With r2SCAN, we obtain for a Fe-for-Cr substitution in WMo2Cr in #123 (1 in 8) a largest spin moment on one atom of 2.814 μB.
With PBEsol, we obtain for a neutral Zn-on-Ga antisite in Zn3GaAlN4 in Cc (36-atom cell) (remark: doubtful: the moment doesn't fit the electron count, so bands are partly filled on this k-mesh) a net spin moment of the cell of 0.773 μB and a largest spin moment on one atom of 0.177 μB.
With r2SCAN, we obtain for a (11-20)-oriented Fe4PtNi3 surface in #160 (3.8 Å film) (remark: doubtful: the cells may differ in a second way, such as a distortion that only some of them made, so their differences needn't come from the stated change) a largest spin moment on one atom of 3.279 μB.
With r2SCAN, we obtain for MgIrGe in #129 a density of states within about 0.4 eV of the Fermi level of 0.360 states/eV per atom.
Calculations on a neutral vacancy on the Ga sublattice (site 1 of 6) in Ga3AlAs4 in #156 (48-atom cell, from the pure elements) with PET-OMat-S+D3(BJ) (machine-learned potential) yield a formation energy of 3.1 eV.
Calculations on the (010) surface of Ni5Ge in Cmmm (5.2 Å film) with r2SCAN (remark: doubtful: it includes the strain energy of another functional's geometry) yield a surface energy of 2.6 J/m².
With PBEsol, we obtain for Y3ScO6 in #148 an onset of strong absorption (10 per μm) of 5.001 eV, a reflectance at 589 nm of 13.19 %, a refractive index at 589 nm of 2.141, an extinction coefficient at 589 nm of 0.000, a refractive index at 193 nm of 2.599 and an extinction coefficient at 193 nm of 1.171.
Calculations on neutral Cu at an interstitial site in CaMgF4 in #15 (24-atom cell) with HSE06 (remark: doubtful) yield a calculated widest gap near the Fermi level of 2.397 eV.
Calculations on a neutral vacancy on the Rb sublattice in RbScF2Cl2 in #123 (24-atom cell) with PBEsol yield a net spin moment of the cell of 0.918 μB and a largest spin moment on one atom of 0.097 μB.
Calculations on SrCa3Pd4P4 in #25 with r2SCAN yield a volume of 20 Å³ per atom.
With optPBE-vdW, we obtain for a Hg-for-Al substitution (11-fold site) in Ba7Al13 in #164 (1 in 26) (remark: doubtful: it includes the strain energy of another functional's geometry) a substitution energy of 0.1 eV.
With HSE06, we obtain for a (100)-oriented FrCdP surface in #129 (9.0 Å film) a calculated band gap of 0.8 eV.
With HSE06, we obtain for a (001)-oriented Fe5Co6Al surface in #71 (17.9 Å film) a calculated band gap of 0.0 eV.
With r2SCAN, we obtain for a (010)-oriented Ca2CdSb2 surface in #62 (4.6 Å film) an electron affinity of 3.2 eV.
With r2SCAN+rVV10, we obtain for a sheet of HfSnS4 in C2/c (1 layer) an electron affinity of 5.6 eV.
With PET-OMat-S (machine-learned potential), we obtain for Nb2CoIr5 in #139 a formation energy of -0.5 eV per atom.
Calculations on the (100) surface of Ti6CN2O3 in C2/m (19.1 Å film) with r2SCAN+D3(BJ)-ATM yield a surface energy of 1.8 J/m².
With r2SCAN, we obtain for a (100)-oriented Ta5Pt surface in #65 (10.0 Å film) a work function of 3.9 eV.
Calculations on a (100)-oriented ScZnSn surface in #62 (13.3 Å film) with r2SCAN yield a work function of 4.4 eV.
With HSE06, we obtain for a sheet of Na2TcI6 in #148 (2 layers) a work function of 6.3 eV.
Calculations on Ir5RhCo10 in C222 with PBEsol yield a density of states within about 0.4 eV of the Fermi level of 1.472 states/eV per atom, a spin polarisation near the Fermi level of -8.91 %, a largest spin moment on one atom of 1.331 μB and an energy of mixing from Rh3Co5 and Ir3Co5 in the I-4m2 structure of -1.479 meV/atom.
Calculations on a sheet of NiNb2S6 in #12 (1 layer) with LDA yield a cleavage energy of 0.4 J/m².
With PET-OMAD-S (machine-learned potential), we obtain for Si3Ge2Sn in #119 a formation energy of 0.1 eV per atom.
With SevenNet-0 (machine-learned potential), we obtain for Cu2STe in #122 (remark: doubtful: it relaxed to a cell whose proportions differ from the given one's by over 8%) a volume of 21 Å³ per atom.
Calculations on the (100) surface of Ba6CaMg in I4/mmm (9.5 Å film) with HSE06 (remark: doubtful: it includes the strain energy of another functional's geometry) yield a surface energy of 0.3 J/m².
With HSE06, we obtain for Ti substituting for Zr in HfZr2NbN4 in P4/mmm (1 in 8) a substitution energy of 0.2 eV.
Calculations on a neutral Al-on-In antisite in InGaAl4Sb6 in Pm (48-atom cell, from the pure elements) with vdW-DF3-opt1 (remark: doubtful: it includes the strain energy of another functional's geometry) yield a formation energy of -0.3 eV.
Calculations on a Zn-for-Ga substitution (site 1 of 3) in La4Ga3Sn in #25 (1 in 12) with PBEsol yield a substitution energy of 0.9 eV.
Calculations on an Al-for-Ga substitution in GaSBr in #31 (1 in 8) with r2SCAN (remark: doubtful: it includes the strain energy of another functional's geometry) yield a substitution energy of -1.1 eV.
With HSE06, we obtain for a vanadium-for-Zr substitution (13-fold site) in Zr3AgZn2 in #123 (1 in 12) (remark: doubtful: the cells may be in different spin or electronic states, so their differences needn't come from the stated change) a substitution energy of 0.4 eV.
Calculations on a Ga-for-Ge substitution in HfGeS in #129 (1 in 8) with SevenNet-l3i5 (machine-learned potential) yield a substitution energy of 0.0 eV.
Calculations on a (100)-oriented BaAg2GaGe surface in #129 (4.5 Å film) with r2SCAN yield a work function of 3.0 eV.